Computed values

With DFT-LDA, we obtain for AlCa2O6Sb in Fm-3m, No. 225 a hole mass (harmonic mean over directions) of 0.919 m_e. With DFT-LDA, we obtain for Ag2GeS3 in Cmc2_1, No. 36 a hole mass (harmonic mean over directions) of 0.884 m_e. Calculations on Al2N2OSZn2 in Pm, No. 6 (using the Zn2Ga2N2SO cell parameters) with r2SCAN meta-GGA yield a hole mass (harmonic mean over directions) of 0.576 m_e. Calculations on Br5CsSn2 in I4/mcm, No. 140 (+3% strain along the [110] axis, no transverse cell relaxation) with DFT (PBEsol) (remark: doubtful) yield a hole mass (harmonic mean over directions) of 1.766 m_e. With r2SCAN meta-GGA, we obtain for AgInSeTe in P1, No. 1 (P1-ordered, unlike-pair fraction 58%) a hole mass (harmonic mean over directions) of 0.155 m_e and an energy relative to the I212121 order of -0.571 meV/atom. With GLLB-SC, we obtain for quartz (silicon(IV) oxide) in P3_221, No. 154 ([0001], [11-20] shear strain component = +1.5%) (remark: doubtful) a hole mass (harmonic mean over directions) of 3.943 m_e. Calculations on delafossite YCuO2 in R-3m with DFT (PBEsol) (remark: doubtful) yield a hole mass (harmonic mean over directions) of 1.606 m_e. With rev-vdW-DF2, we obtain for ordered GaTe0.25Se0.75 in P6_3mc, No. 186 a hole mass (harmonic mean over directions) of 0.128 m_e.